- tetragonal Mn2Fe2Rh5Hg3 in I-4m2: r²SCAN volume 16.1 Å3/atom
- (120)-oriented orthorhombic Gd7AlTaV7O32 surface in Fmm2: r²SCAN surface energy per unit area 0.87 J/m²
- BeV2O6 in P-1: r2SCANh calculated E_g 4.14 eV
- orthorhombic RbB4CN3 in Cmcm: r²SCAN bulk modulus B_0 91 GPa
- tetragonal ZrHg2 in P4/mmm: r²SCAN volume 26.8 Å3/atom
- rhombohedral EuZr3C2N2 in R-3m: r²SCAN E_f -1.36 eV per atom
- LiCuMgSiSe4 in I-4: r2SCAN+rVV10 shear modulus G 21 GPa, E-modulus 57 GPa
- monoclinic Lu2TeSI2 in P21/m: HSE06 calculated E_g 2.45 eV
- Sr4HfO6 in R-3c: r²SCAN volume 15.7 Å3/atom
- rhombohedral Ba4Ce3HfO12 in R-3c: HSE06 E_f -3.25 eV per atom
- orthorhombic Rb3Li3Zn3TeS5 in Imm2: r2SCAN+rVV10 calculated min. direct gap 1.85 eV
- trigonal YF3 (yttrium(III) fluoride) in P-3c1: r2SCAN+rVV10 net magnetization 0.00 μB/atom
- LuTe3 in P-1: r2SCAN+rVV10 bulk modulus B_0 27 GPa
- TiTlB in Cmcm: r²SCAN net magnetization 0.00 μB/atom
- monoclinic LaYO2(CN2) in P2/m: r2SCAN+rVV10 net magnetization 0.00 μB/atom
- tetragonal Ba2Gd2O5 in P4mm: r2SCAN+rVV10 maximum local moment m_max 6.79 Bohr magnetons, μ_0M 0.00 T, min(E_non-FM) − E_FM -2 meV per magnetic atom
- monoclinic SiSe2 (silicon(IV) selenide) in P21/c: DD-r2SCANH with spin-orbit coupling calculated E_g 3.67 eV [experiment: SiSe2 (phase not stated): band gap = 2.4 eV]
- hexagonal Si3N4 (trisilicon tetranitride) in P63/m: r²SCAN net magnetization 0.00 μB/atom
- pilsenite (Bi4Te3): r2SCAN+D4 ρ_calc 8.27 g/cm3, energy above the convex hull of competing phases -6 meV atom⁻¹, total DOS at the Fermi energy 0.02 per eV per atom [experiment: density = 8.45 g/cm³ (pilsenite)]
- (100)-oriented monoclinic InGa2AlO6 surface in C2/c: r²SCAN surface energy per unit area 1.24 J/m²
- Si15O8N14 in Cmc21, start: r²SCAN: G₀W₀@r2SCAN lowest direct E_g^QP (G0W0 from r2SCAN) 2.19 eV, offset of the smallest direct gap above the band gap in G0W0 starting from r2SCAN 0.12 eV
- Sn4SbTe2 in R-3m: GGA-PBEsol net magnetization 0.00 μB/atom
- orthorhombic GaTaO4 (gallium orthotantalate) in P21212: r²SCAN net magnetization 0.00 μB/atom
- LiNb8O16 in P-1: r2SCANh (remark: the magnetic order is undecided) net magnetization 0.04 μB/atom
- defect chalcopyrite zinc selenogallate, start: r²SCAN: G₀W₀@r2SCAN lowest direct E_g^QP (G0W0 from r2SCAN) 2.95 eV, offset of the smallest direct gap above the band gap in G0W0 starting from r2SCAN 0.00 eV [experiment: band gap = 2.2 eV (defect chalcopyrite, 298 K, approximate)]
- (001)-oriented monoclinic HfTaSe4 surface in P2/m: r2SCAN+D4 surface energy per unit area 0.14 J/m²
- tetragonal Fe2Pt4Si in P4/mmm: r²SCAN net magnetization 1.03 μB/atom
- Sn5As6 in P-3m1, (0001) surface: RPBE ΔE_CO* (RPBE) -0.01 eV, ΔE_COOH* (RPBE) 0.62 eV, difference in adsorption energies ΔΔE_ads(CO − COOH) at the RPBE level -0.63 eV
- (11-23)-oriented rhombohedral Ni3RhTe8 surface in R-3: r²SCAN surface energy per unit area 0.39 J/m²
- cubic Hf26Co in I23: r²SCAN volume 21.9 Å3/atom
- Cu3Mg2SbO6 in C2/m: r²SCAN calculated E_g 1.40 eV
- Bi2Zn2Sb4Te4Se2S5 in P-3m1: r2SCAN+rVV10 shear modulus G 20 GPa, E-modulus 50 GPa